Computed values

formula & space group & theory & bulk modulus [GPa] \\
\hline
trigonal CoMgTeO6 & P-31c & r²SCAN+U & 139 \\
tetragonal Au4CuPd4 & I4/mmm & r²SCAN & 170 \\